Calculated properties

amorphous Ga2O3, hydroxyl's H at an O vacancy holding two H (charge +2)
functional: LAK on r2SCAN geometries
remark: such values missed their lab check, which had only other elements; a learned potential made the glass
mean abs(C_Q) for ²H over 8 sites: 0.203 MHz
²H C_Q magnitude (min. of 8 sites): 0.122 MHz
highest absolute value of C_Q(²H) across 8 sites: 0.263 MHz
1σ scatter of absolute ²H C_Q values over 8 sites: 0.051 MHz